Q: What does PET-OMAD-S (machine-learned potential) give for ScBiS3 [R3c]?
A: The shear modulus (VRH average) is 24.92 GPa, the Hill Young's modulus E_H is 66.21 GPa, the elastic stiffness constant C11 is 98.16 GPa, the elastic stiffness constant C12 is 54.29 GPa, the elastic stiffness constant C13 is 48.76 GPa and the elastic stiffness constant C33 is 82.82 GPa.

Task: estimate the GGA-PBEsol result for trigonal SrMg2As2 [P-3m1] (+1.5% uniaxial strain along [0001]).
Answer: strain energy 1.332 meV/atom and σ (uniaxial, tension positive) 1.181 GPa

Task: estimate the HSE06+D3(BJ) result for monoclinic YLu2F3Br6 [C2/m] (+1% uniaxial strain along [001], other dimensions held) (remark: without LO-TO splitting).
Answer: ω_max(Γ) 515 cm⁻¹

Q: What does HSE give for Hg4SeTe3 [Pm]?
A: The calculated electronic band gap is 0.0 eV.

Q: What does PBEsol0 give for orthorhombic GaAl2P2Sb [Imm2] (on the lattice of GaAl2P2As)?
A: The calculated electronic band gap is 2.0 eV.

Task: estimate the GGA-PBEsol result for Ga2Al3P3As2 [Imm2] (at 3 GPa).
Answer: static dielectric constant κ 12

Task: estimate the GGA-PBEsol result for CsVCl6 [F-43m].
Answer: minimum optical phonon frequency ω_min at the Γ point (imaginary modes negative) 37.77 cm⁻¹ and optical birefringence (extraordinary minus ordinary) 0.000

Q: What does MACE-MPA-0+D3(BJ) (machine-learned potential) give for tetragonal ZnIn2SnN4 [I-42m] (remark: without LO-TO splitting)?
A: The ω_max(Γ) is 610 cm⁻¹.